* cubic palladium (space group Fm-3m), -2% equibiaxial strain in (001): revPBE+SOC density of states N(E) averaged over approximately E_F ± 0.2 eV 1.992 states/eV per atom, average Fermi velocity 2.960 10⁵ m/s
* Ru3NiSi4 (space group R3): PBEsol density of states N(E) averaged over approximately E_F ± 0.2 eV 0.657 states/eV per atom
* hexagonal MoVS4 (space group P-6m2), +2% axial strain in the [1-100] direction: rev-vdW-DF2 density of states N(E) averaged over approximately E_F ± 0.2 eV 0.333 states/eV per atom, spin polarization near E_F -37.71 %, maximum site-projected spin moment 0.679 μB, ΔE vs. the undeformed cell 3.723 meV/atom, σ (uniaxial, tension positive) 3.550 GPa
* tetragonal AuZr2 (space group I4/mmm), using the CuZr2 cell parameters: WC density of states N(E) averaged over approximately E_F ± 0.2 eV 0.492 states/eV per atom
* monoclinic ZrTi3Si4 (space group Pm), pressure: 2 GPa: PBE density of states N(E) averaged over approximately E_F ± 0.2 eV 0.287 states/eV per atom
* orthorhombic TiMo6 (space group Fmmm), -2.4% (010) biaxial strain, out-of-plane dimension fixed: PBEsol density of states N(E) averaged over approximately E_F ± 0.2 eV 0.675 states/eV per atom, average in-plane stress (σ_xx + σ_yy)/2 (tensile > 0) -15.35 GPa
* orthorhombic LaGaTe2H2 (space group Pmm2), using the YGaTe2H2 cell parameters: PBEsol density of states N(E) averaged over approximately E_F ± 0.2 eV 0.202 states/eV per atom
* hexagonal MoTiN2 (space group P-6m2): PBEsol density of states N(E) averaged over approximately E_F ± 0.2 eV 0.578 states/eV per atom, average Fermi velocity 2.676 10⁵ m/s